1. MgAgCl3(10-10) (space group P-31m), slab thickness = 11.4 Å: DFT (LDA) ionization potential 7.3 eV
2. Ga2Al3AsSb4(010) (space group Cm), slab thickness = 8.6 Å: DFT-HSE06 ionization potential 5.3 eV
3. Mg2SnSiP4(100) (space group I-4), slab thickness = 8.7 Å: DFT-r2SCAN ionization potential 5.1 eV
4. ZnGa4As4S(11-20) (space group R3m), slab thickness = 6.0 Å: mBEEF ionization potential 5.5 eV
5. Ag2GeTe3(010) (space group Cc), slab thickness = 20.0 Å: DFT-r2SCAN ionization potential 5.1 eV
6. RbKNaSb(110) (space group F-43m), slab thickness = 8.6 Å: HISS ionization potential 2.4 eV
7. LaCuO3(110) (space group Pbcm), slab thickness = 7.6 Å: vdW-DF3-opt2 ionization potential 4.4 eV
8. Hf3S4SeTe (space group Cm), freestanding sheet, 2L: HSE06+D3 ionization potential 5.5 eV
9. SrVZnF6(11-20) (space group P312), slab thickness = 8.1 Å: vdW-DF-cx ionization potential 3.1 eV
10. K2PdF4 (space group C2/m), (110) surface, 10.0 Å film: DFT-PBEsol ionization potential 4.6 eV
11. perovskite LuGaO3(100), slab thickness = 8.3 Å: r²SCAN+D4 ionization potential 6.4 eV
12. SiP (space group R-3m), freestanding sheet, 1-layer: DFT (LDA) ionization potential 6.1 eV